Compound, Space group, Case, Functional, Remark, Result
Sr2LaO3, R-3m, -, r²SCAN+rVV10, -, calculated band gap 0.00 eV
Mg2Zr4Pt4Sn5, R3m, -, r2SCAN, -, bulk modulus 109 GPa
AlGe3O8, Cmmm, -, r²SCAN+rVV10, -, volume 9.2 Å³/atom
C54 niobium disilicide(111), -, -, r2SCAN, -, surface energy 1.84 J/m2
Zn2Ni11O13, Immm, -, r²SCAN+U, without scattering by spins, mean lattice thermal conductivity with one isotope of each element at 300 K by the Boltzmann equation in r2SCAN+U 23.93 W/(m K)
(NO)(PF6) (nitrosyl hexafluorophosphate), R3, (3-2-12) surface plane, r²SCAN+rVV10, perhaps lowered by a distortion, surface energy 0.17 J/m2
ScGaAl2(001), P4/mmm, -, r2SCAN, -, surface energy 1.18 J/m2
Tl2MgNiAl10F36, P-1, -, r2SCAN, -, density 3.93 g/cm³; energy above competing phases 7 meV/atom; cohesive energy 5.19 eV/atom